the gas-phase ion-pair formation e⁻ + MoF4(OH) → MoF4⁺ + OH⁻ + e⁻ | B2GP-PLYP-D3(BJ)//ωB97X-D3(BJ) (remark: not checked against measurements) | 0 K thermochemical threshold energy: 11.12 eV